Calculated properties

r²SCAN+rVV10 gives the band of the bend of CH bonded to two C and Hf (mixed with the C-C stretch of CH bonded to two C and Hf; the 3rd highest in wavenumber of 6 such; 4 modes per cell) at the reacting site before the step O-Hf(C5H5)2Cl* + H2O → O-Hf(C5H5)2(OH)* + HCl (earlier: HfCp2Cl2 binds at O-H and loses Cl as HCl) on α-cristobalite SiO<sub>2</sub>(101) slab bearing 4.9 single silanols (≡Si-OH) per square nanometer of surface (1.6 nm² cell) (remark: not checked against measurements) an IR intensity per cell with the field normal to the surface of 2.2 km/mol.